Simulation summary

Task: estimate the phonons at Γ and the response to a field (r²SCAN+rVV10) result for Cs2KBi (P63/mmc) (temperature: 600, bands: hse06, carriers: holes, doping: 19).
Answer: AMSET input static dielectric constant ε0 10.3 and effective polar phonon energy 9 meV

Task: estimate the phonons at Γ and the response to a field (r²SCAN+rVV10) result for MgBa3Te2S3 (P2_1).
Answer: AMSET input static dielectric constant ε0 17.2 and effective polar phonon energy 20 meV